DFT results

InGaZnO4 [P2/m], gallium–oxygen divacancy (V_Ga–V_O), ordered cations, ground-state configuration in each charge state; HSEsol (remark: the supercell may bias an open shell's anisotropy; not checked against measurements); biaxial strain coefficient of the formation energy, (001) plane, tensile strain positive, charge state q = 0: -103 meV/%; ∂E_form/∂ε for [100] uniaxial loading with free lateral relaxation, tensile strain positive, charge 0: -19 meV/%
monoclinic HfO2 [P21/c], Ti on Hf's site next to interstitial F, in its lowest form at each charge; DD-r²SCAN (remark: the pair may not be bound; the supercell may bias an open shell's anisotropy; not checked against measurements); change in formation energy per unit tensile biaxial strain in the (001) plane for charge state -3 with the Fermi level at the valence band maximum: -84 meV/%; formation energy change per unit tensile strain under [100] uniaxial stress, q = -3, EF at the valence band maximum: -136 meV/%
α-Al2O3 [R-3c], Al vacancy (V_Al), most favourable atomic arrangement for each defect charge; DD-r²SCAN (remark: the supercell may bias an open shell's anisotropy; not checked against measurements); change in formation energy per unit tensile biaxial strain in the (001) plane for charge state -1 with the Fermi level at the valence band maximum: -166 meV/%; rate of change of the formation energy with uniaxial-stress tensile strain along [100], q = -1, Fermi energy at the valence band edge, lowest value over orientations: -75 meV/%; maximum strain derivative of the defect formation energy over orientations, uniaxial tension along [100], charge state -1, Fermi level at the VBM: -47 meV/%
MgO [Fm-3m], Li–vacancy defect pair (Li_Mg–V_Mg), most favourable atomic arrangement for each defect charge; HSEsol (remark: the supercell may bias an open shell's anisotropy; not checked against measurements); minimum dE_f/dε over defect orientations for biaxial tensile strain in the (001) plane, q = -1, EF at the VBM: -31 meV/%; (dE_f/dε_∥)_max over orientations, (001) biaxial strain, tension positive, q = -1, EF = E_VBM: -20 meV/%; rate of change of the formation energy with uniaxial-stress tensile strain along [110], q = -1, Fermi energy at the valence band edge, lowest value over orientations: -18 meV/%; maximum strain derivative of the defect formation energy over orientations, uniaxial tension along [110], charge state -1, Fermi level at the VBM: -1 meV/%